1. HfZrCGe (space group P-6m2), W substituting for Zr, 1 in 8: PBEsol density of states within about 0.4 eV of the Fermi energy 0.376 states/eV per atom
2. La$_{2}$ZnPtO$_{6}$(11$\bar{2}$0) (space group R$\bar{3}$, No. 148), 8.5 Å film: HISS+SOC calculated minimum direct band gap 2.969 eV